compound	space group	system	method	remark	result
SiO2 (amorphous, dried, strained and exposed Si, free OH: 1.4/nm²)	-	Ga atom (in C4H10Ga; bonded to 2 C, and to O of the surface) of reacted GaEt3 (split into C4H10Ga (on O) and C2H5 (on Si)), θ = 0.69 nm⁻²	r2SCAN ΔSCF on r2SCAN+rVV10 geometries	its lab check passed, but had no case like this; one small patch, and a learned potential made the glass; the surface is metastable, as it has a lower form; its calibration, in a metal, may not carry over; other products may be lower	Ga 2p3/2 XPS peak position on a binding-energy scale zeroed at the adsorbate-free surface's vacuum level and calibrated with one measured line 1123.26 eV
cyclo[CH2CH2CHCHCH]* → CpH* + H* on Ru(10-15)	-	-	r2SCAN+rVV10//rev-vdW-DF2	not checked against measurements	ΔE_rxn (species adsorbed separately) -0.56 eV
InGaZnO4 (amorphous, low density, 5.53 g/cm³)	-	Ga atom (bonded to 4 O; to 5 O without the defect; 2.46 Å from the defect) at an O vacancy holding one H (charge +1; as H on metal; the missing O was bonded to 3 Ga and 1 Zn; nearest metals Ga at 2.1 Å, Zn at 2.2 Å, Ga at 2.4 Å, Ga at 2.5 Å and Ga at 3.1 Å)	DFT (r2SCAN)	not checked against measurements; a learned potential made the glass; the structure isn't a minimum in HSE06; without the cell's charged background, about 0.2 eV higher per unit of positive charge; with the core hole its sign may differ	Ga 1s binding energy shift in the initial-state approximation, relative to the Ga mean in the pristine film 0.05 eV; initial-state ΔBE(Ga 1s) vs. the same atom without the defect -0.04 eV
Rh thermal ALD on Rh(111) with an (EtCp)Rh(cod)–O2 pulse sequence	-	doses: 10 Pa for 2 s then 100 Pa for 10 s, with 5 s purges, cod: 1,5-cyclooctadiene	a mean-field microkinetic model on optB88-vdW//rev-vdW-DF2 (worse than guessing on published processes)	this model missed its lab check; depends on steps whose barriers are unknown; the model has no sink for the precursor's carbon, so any that stays limits growth; no growth of Rh, with solid C favoured; that may be false, as this functional puts deposition too far uphill	net number of Rh atoms deposited per unit area per cycle at 100 °C 0.00 atoms/nm²
BuPO3H2 adsorbed on hydroxylated α-Al2O3(0001), with 15.3 bridging OH per nm²	-	adsorbed as the whole molecule, 0.73 per square nanometre	r2SCAN+rVV10	-	r_min(H···O), hydrogen bond O–H···O with adsorbate as H donor 1.54 angstrom; largest-magnitude change in O-H bond length on adsorption (signed) 0.064 angstrom; largest-magnitude change in P-O bond length on adsorption (signed) -0.030 angstrom
F atom loss from gas-phase Si(SiH3)F3⁻ to give Si(SiH3)F2⁻	-	-	ωB97M-V//ωB97X-D3(BJ)	not checked against measurements; the ion is at best metastable	fragmentation energy at 0 K 4.75 eV
gas-phase dissociative electron attachment e⁻ + Si(NMe2)3(OiPr) → Si(NMe2)3⁻ + OiPr	-	-	PBE0-D3(BJ)//ωB97X-D3(BJ)	not checked against measurements	thermochemical onset at 0 K 4.08 eV
GaN	-	N(i) center, M_tot = 1 μ_B at q = 0, M_tot = 0 μ_B at q = -1	DD-r2SCAN	-	configuration-coordinate difference ΔQ between the q = 0 and q = -1 equilibrium geometries 1.51 amu^½ Å; maximum displacement of any atom between the q = 0 and q = -1 geometries 0.11 angstrom
OH-covered Cu2O(100) (5.6 bridging OH per nm²), a model for native Cu oxide	-	reaction HfI4 → HfI3* + I* (with one of the surface's OH pulled off it and onto the Hf in the product's settled form), 1.43 nm² periodic slab, gas held at 10 Pa	transition-state theory on r2SCAN+rVV10	this method missed its lab check on sticking probabilities; a lower path may exist; the saddle covers only part of the step	log10 of the backward rate constant (s⁻¹) at 250 °C 0.0; log10 of the fraction of impinging molecules that react at 250 °C 0.0
amorphous Ta2O5	-	reaction Ta-O + NH3 → Ta-NH2 + H-O of one molecule with one Ta-O bond, at one 2.07 Å bond picked as typical, with the attacked Ta bonded to 6 O, and the leaving O to 3 Ta at angles of 106° and 106° to the bond, at the transition state	r2SCAN+rVV10	a learned potential made the glass; other bonds change too; the attacked bond doesn't fully break; a higher saddle may lie on the way	Ta···O separation of the attacked centre and the leaving atom 2.20 angstrom; Ta–N_mol distance at the attacked Ta 2.35 angstrom; distance between the attacking molecule's nitrogen and the transferring hydrogen 1.50 angstrom; distance between the leaving O and the transferred H 1.06 angstrom
amorphous organosilicate dielectric (SiCOH) with a CH2 bridge fraction of 0.25 (model composition Si32C16O48H32)	-	reaction Si-C + HCl → Si-Cl + H-C of one molecule with one Si-C bond, single site chosen for a low-energy transition state: bond length 1.87 Å, Si under attack with 2 O and 2 C neighbors, departing C with 2 H and 2 Si neighbors and angles to the bond of 109°, 110° and 111°	r2SCAN on r2SCAN+rVV10 geometries	not checked against measurements; the glass is a bond-switching model	reactant complex energy with respect to the isolated molecule and the empty glass -0.27 eV
silicon (100) surface, 2×1 dimer reconstruction, with one hydrogen atom on each dimer atom	-	reaction Hf(MeCp)2Me2 → Hf(MeCp)2Me* + Me* (opening one of the surface's Si-Si bonds; Hf(MeCp)2Me2 = dimethylbis(methylcyclopentadienyl)hafnium), 1.18 nm² periodic slab, gas held at 10 Pa	transition-state theory on ωB97M-V//r2SCAN+rVV10	r2SCAN+rVV10 missed its lab check on sticking probabilities; a lower path may exist; a structure isn't fully relaxed; crowded by its periodic images; with estimated vibrations	decadic logarithm of the rate coefficient in s⁻¹ for reaction out of the adsorbed state at 250 °C -7.9
CF2 adsorbed on the fluorinated m-HfO2(-111) surface with a surface F density of 18.3 nm⁻²	-	adsorbed as the whole molecule, 0.76 per square nanometre	HSE06-D3//r2SCAN+rVV10	not checked against measurements; the surface is metastable, as it has a lower form	ΔE_ads (negative means binding) -0.88 eV
AlF + H → Al + HF (all species adsorbed on Mo(111))	-	-	harmonic transition-state theory on rev-vdW-DF2	this method missed its lab check on barriers	log₁₀(k1/s⁻¹), forward step, per site with θ = 1 for each adsorbed reactant, T = 200 °C -8.4; log₁₀(k1/s⁻¹), forward step, per site with θ = 1 for each adsorbed reactant, T = 300 °C -4.5; log₁₀(k1/s⁻¹), forward step, per site with θ = 1 for each adsorbed reactant, T = 400 °C -1.9; log10 of the reverse rate constant in s⁻¹ at 300 °C, per site at unit coverages 10.0
TaSi2	P6222	Pt migration by the vacancy mechanism, on Si's site, paired with a vacancy of Si	RPBE on r2SCAN geometries	the same calculation in r2SCAN missed its lab check	extrinsic diffusion activation energy (fixed vacancy concentration) 0.85 eV
TaH(CH3)3Cl surface species on an Al3Ta(110) slab with aluminum termination	-	-	optB88-vdW//rev-vdW-DF2	the same calculation in rev-vdW-DF2 missed its lab check	formation energy taking Ta(s), CH4(g), HCl(g) and H2(g) as the reference states -0.17 eV
gaseous Mo(NH2)3	-	name: triamidomolybdenum	PBE0-D3(BJ)//ωB97X-D3(BJ)	not checked against measurements	IP_vert 8.07 eV; ionization energy (adiabatic) 6.67 eV; vertical first electron affinity 0.14 eV; electron affinity (adiabatic) 0.19 eV; vertical detachment energy of the anion 0.16 eV
4H-SiC	-	H(i) center, 4H polytype, charge +1, Cs symmetry, local vibrational mode: the highest of 3, mainly a stretch of C-H	DFT (r2SCAN)	the neighbours' giving way would lower it by roughly 1%	single-mode anharmonic fundamental ν01 2570 cm-1; first-overtone band position including anharmonicity 4924 cm-1; anharmonic fundamental ν01 after H → D isotopic substitution 1932 cm-1; frequency ratio r = ω_H/ωD including anharmonicity 1.330; relative frequency shift due to anharmonicity Δν_anh/ν_harm -7.2 %
amorphous Si3N4 with surface densities of 4.3 NH2 and 4.3 NH per nm²	-	reaction [C2H3O2]* + Mo(PhEt)2 → [C2H3O2]Mo(PhEt)* + PhEt (Mo(PhEt)2 = bis(ethylbenzene)molybdenum) at a full inhibitor layer of acetic acid (bound by AcOH + NH2* → C2H3O2* + NH3; 4.3 per nm²), cell footprint 1.16 nm²	rev-vdW-DF2//r2SCAN+rVV10	not checked against measurements; crowded by its periodic images; from a constrained structure, not a true saddle; its edge-sharing tetrahedra may be unusually reactive; one patch of a glass that a learned potential made; the slab has a lower form; the top may be a constrained point on the way into the layer	transition-state energy relative to the adsorbed state 2.35 eV
Pb2ZrTiO6	R3m	Ru on Pb's site, on the 3a site with 9 O neighbours at a mean 2.77 Å	hybrid DFT (HSE06)	this charge state isn't settled	closest ruthenium–oxygen distance, charge state +5 1.60 angstrom; Ru off-site displacement, q = +5 0.97 angstrom; closest ruthenium–oxygen distance, charge state +4 1.60 angstrom; Ru off-site displacement, q = +4 0.98 angstrom; closest ruthenium–oxygen distance, charge state +1 1.94 angstrom; Ru off-site displacement, q = +1 1.31 angstrom
hydroxylated ZnO (wurtzite) (0001), 5.6 bridging OH/nm^2	-	reaction O-H* + SnI4 → O-SnI3* + HI (first ligand exchange), cell cross-section 1.08 nm² parallel to the surface	ωB97M-V//r2SCAN+rVV10	not checked against measurements; the polar slab has an unscreened field	adsorption energy before reaction (negative if bound) -3.02 eV; reaction energy from separated reactants to separated products -1.03 eV; reaction energy from separated reactants to adsorbed products, before desorption -1.03 eV; E_des of the gaseous product 0.00 eV
the gas-phase dissociative ionization e⁻ + WI5 → WI4 + I⁺ + 2 e⁻	-	-	CCSD(T)//ωB97X-D3(BJ)	not checked against measurements; includes a large, rough spin-orbit shift	thermochemical onset at 0 K 11.37 eV